{"formula": "Pd3Pt2In4", "sg": "C2/m", "xc": "r²SCAN", "Im ε_inter at ħω = 3 eV": 10, "Im ε_inter at ħω = 5 eV": 7.8}